Computed values

At the r²SCAN+U+rVV10 level, the (151) surface of Cu2O (Cccm) (remark: perhaps lowered by a distortion) shows a surface energy per unit area of 1.11 J/m^2. At the DFT-r2SCAN level, a (100) slab of FeTaO4 (iron orthotantalate) (I41md, tetragonal) shows a surface energy per unit area of 0.83 J/m^2. According to DFT-r2SCAN, a (100) slab of ScSr2AsO6 (Fm-3m, cubic) has a surface energy per unit area of 1.23 J/m^2. According to DFT-r2SCAN, a (111) slab of V2Er2O7 (Fd-3m, cubic) has a surface energy per unit area of 0.98 J/m^2.